Simulation summary

With r²SCAN, we obtain for orthorhombic FeAl<sub>6</sub> (Cmcm) a magnetic moment per atom of 0.00 μB/atom.
Calculations on monoclinic Ga<sub>3</sub>SiCN<sub>3</sub> (Pm) with r²SCAN yield a magnetic moment per atom of 0.00 μB/atom.
Calculations on monoclinic Mo<sub>9</sub>O<sub>26</sub> (P2/c) with r2SCAN+U (remark: the magnetic order is undecided) yield a magnetic moment per atom of 0.00 μB/atom.
Calculations on orthorhombic ErAsTe (Pnma) with vdW-DF-cx (remark: 4f moments left out) yield a magnetic moment per atom of 0.00 μB/atom.
With r2SCAN+U, we obtain for TlCu(CO3)(OH) (P63/m) (remark: the magnetic order is undecided) a magnetic moment per atom of 0.12 μB/atom.
Calculations on rhombohedral Bi<sub>2</sub>CoFeO<sub>6</sub> (R3) with HSE06 yield a magnetic moment per atom of 0.00 μB/atom.
Calculations on tetragonal SrTe<sub>2</sub> (I4/mcm) with r2SCAN+U+rVV10 yield a magnetic moment per atom of 0.00 μB/atom.
Calculations on trigonal MgZn<sub>4</sub>S<sub>5</sub> (P3m1) with r2SCAN+rVV10 yield a magnetic moment per atom of 0.00 μB/atom.
Calculations on FePt2Cu (P4/mmm) with r²SCAN yield a magnetic moment per atom of 0.00 μB/atom.
Calculations on cotunnite-type strontium dihydride with r2SCAN+rVV10 yield a magnetic moment per atom of 0.00 μB/atom.
Calculations on monoclinic Cu<sub>2</sub>GeO<sub>3</sub> (Cc) with r²SCAN yield a magnetic moment per atom of 0.00 μB/atom.
With r2SCAN+rVV10, we obtain for L21 SnPd2Tm (remark: 4f moments left out) a magnetic moment per atom of 0.00 μB/atom.
Calculations on MnCo7 (Fm-3m) with r²SCAN yield a magnetic moment per atom of 1.98 μB/atom.
Calculations on monoclinic Ca<sub>2</sub>V<sub>3</sub>O<sub>8</sub> (C2/m) with r2SCAN+U (remark: the magnetic order is undecided) yield a magnetic moment per atom of 0.23 μB/atom.
With r²SCAN, we obtain for orthorhombic Sc<sub>4</sub>ZnS<sub>2</sub> (Cmcm) a magnetic moment per atom of 0.00 μB/atom.
Calculations on hexagonal antiperovskite Ba3SbN (P63/mmc) with r²SCAN yield a magnetic moment per atom of 0.00 μB/atom.